First-principles data

With r²SCAN on r²SCAN+rVV10 geometries, we obtain for a C atom (bonded to H and 2 C, and to Ir of the surface; C-C 1.48 to 1.51 Å, C-surface Ir 2.10 Å; one of 2 alike) of intact adsorbed (1,3-cyclohexadiene)(methylcyclopentadienyl)iridium on clean Ir(111) (adsorbed at a surface density of 0.98 × 10¹⁴ per cm²) (remark: partly dissociated, with a bond stretched by over 18%) a Bader charge of C (ground state) of -0.08 e, a Bader charge of C (with the core hole, counting its charge) of -1.07 e and an adsorbate's gain of Bader electrons with the core hole (which overstates the charge transfer) of 0.95.

With r²SCAN on r²SCAN+rVV10 geometries, we obtain for a C atom (in C4H10Al; bonded to 3 H and C; C-C 1.54 Å) of reacted AlEt3 (split into C4H10Al (on Al and N) and C2H5 (on Al)) on clean AlN(101̄0) slab (adsorbed at a surface density of 1.08 × 10¹⁴ per cm²) (remark: other products may be lower) a Bader charge of C (ground state) of 0.00 e, a Bader charge of C (with the core hole, counting its charge) of -1.13 e and an adsorbate's gain of Bader electrons with the core hole (which overstates the charge transfer) of 0.15.

With RPBE, we obtain for C migration by the interstitial mechanism in Co (P63/mmc) (ferromagnetic, at the highest saddle for diffusion within the (001) plane, C next to 6 Co) a Bader charge of C of -0.85 e, a Bader volume of C of 7.9 Å³, a magnetic moment of C of 0.10 μB and a change in total magnetic moment from the perfect crystal of -2.3 μB.

Calculations on a C atom (bonded to 3 H and Al, and to Zr of the surface) of intact adsorbed AlMe2Cl on clean monoclinic ZrO₂(1̄11) slab (adsorbed at a surface density of 0.75 × 10¹⁴ per cm²) with r²SCAN on r²SCAN+rVV10 geometries yield a Bader charge of C (ground state) of -0.76 e, a Bader charge of C (with the core hole, counting its charge) of -1.37 e and an adsorbate's gain of Bader electrons with the core hole (which overstates the charge transfer) of 0.15.

Calculations on a C atom (bonded to 2 H, O and C; one of 4 alike) of intact adsorbed Si(OEt)4 on clean monoclinic HfO₂(001) slab (adsorbed at a surface density of 0.95 × 10¹⁴ per cm²) with r²SCAN on r²SCAN+rVV10 geometries (remark: the surface is metastable, as it has a lower form; partly dissociated, with a bond stretched by over 18%; at best metastable, as a reacted form is lower) yield a Bader charge of C (ground state) of 0.46 e, a Bader charge of C (with the core hole, counting its charge) of -0.59 e, an adsorbate's gain of Bader electrons with the core hole (which overstates the charge transfer) of 0.14 and a range of the initial-state C 1s shifts over the like atoms (highest less lowest) of 0.27 eV.

Calculations on a C atom (bonded to H, 2 C and Hf; one of 5 alike) of intact adsorbed HfCp(NMe2)3 on clean Cu₂O(111) slab (adsorbed at a surface density of 0.81 × 10¹⁴ per cm²) with r²SCAN on r²SCAN+rVV10 geometries (remark: another termination may be more stable; the surface is metastable, as it has a lower form; partly dissociated, with a bond stretched by over 18%; less sure, as electrons probably drifted into a level that the hole pulls down) yield a Bader charge of C (with the core hole, counting its charge) of -1.29 e and an adsorbate's gain of Bader electrons with the core hole (which overstates the charge transfer) of 0.23.

Calculations on a C atom (in C8H21N2Si; bonded to 3 H and C; one of 4 alike) of reacted SiH2(NEt2)2 (split into C8H21N2Si (on O) and H (on Mo)) on half-monolayer (2×1) phase of O in triply coordinated sites on Mo(110) (adsorbed at a surface density of 0.55 × 10¹⁴ per cm²) with r²SCAN on r²SCAN+rVV10 geometries (remark: other products may be lower) yield a Bader charge of C (ground state) of -0.01 e and a range of the initial-state C 1s shifts over the like atoms (highest less lowest) of 0.12 eV.

Calculations on a C atom (in a molecule with no bond to the surface; bonded to 2 O and C) of intact adsorbed tBuCOOH on hydroxylated α-Al₂O₃(0001) surface with 15.3 bridging OH groups per nm² (adsorbed at a surface density of 0.73 × 10¹⁴ per cm²) with r²SCAN on r²SCAN+rVV10 geometries yield a Bader charge of C (ground state) of 1.61 e.

With r²SCAN on r²SCAN+rVV10 geometries, we obtain for a C atom (bonded to H and 2 C; one of 5 alike) of intact adsorbed (benzene)(1,3-cyclohexadiene)ruthenium on Ru(0001) with a quarter monolayer of atomic oxygen adsorbed at hcp hollows in a (2×2) arrangement (adsorbed at a surface density of 0.99 × 10¹⁴ per cm²) (remark: partly dissociated, with a bond stretched by over 18%; at best metastable, as a reacted form is lower) a Bader charge of C (ground state) of -0.01 e, a Bader charge of C (with the core hole, counting its charge) of -1.25 e, an adsorbate's gain of Bader electrons with the core hole (which overstates the charge transfer) of 0.70 and a range of the initial-state C 1s shifts over the like atoms (highest less lowest) of 0.07 eV.

With r²SCAN on r²SCAN+rVV10 geometries, we obtain for a C atom (in C6H14N; bonded to H, N and 2 C; C-N 1.47 Å, C-C 1.53 to 1.54 Å) of the adsorbed product of the step SiH3* → SiH2* + H* (earlier: SiH3(NiPr2) dissociates at its bond to NiPr2) on bare anatase TiO2(101) (coverage 0.86 per nm²) (remark: the product may have lower forms) a Bader charge of C (ground state) of 0.39 e, a Bader charge of C (with the core hole, counting its charge) of -0.69 e and an adsorbate's gain of Bader electrons with the core hole (which overstates the charge transfer) of 0.25.

With r²SCAN on r²SCAN+rVV10 geometries, we obtain for a C atom (in C3H9Si; bonded to 3 H and Si; one of 3 alike) of the adsorbed product of the step SiMe3(NMe2) → SiMe3* + NMe2* on clean InAs(110) slab (adsorbed at a surface density of 0.64 × 10¹⁴ per cm²) (remark: the product may have lower forms) a Bader charge of C (ground state) of -0.71 e, a Bader charge of C (with the core hole, counting its charge) of -1.41 e, an adsorbate's gain of Bader electrons with the core hole (which overstates the charge transfer) of 0.31 and a range of the initial-state C 1s shifts over the like atoms (highest less lowest) of 0.26 eV.

Calculations on a C atom (bonded to 3 H and Si; one of 3 alike) of intact adsorbed SiMe3(NMe2) on clean (0001) surface of hexagonal La₂O₃ (adsorbed at a surface density of 0.83 × 10¹⁴ per cm²) with r²SCAN on r²SCAN+rVV10 geometries (remark: a little less sure, as it converged slowly) yield a Bader charge of C (with the core hole, counting its charge) of -1.43 e and an adsorbate's gain of Bader electrons with the core hole (which overstates the charge transfer) of 0.10.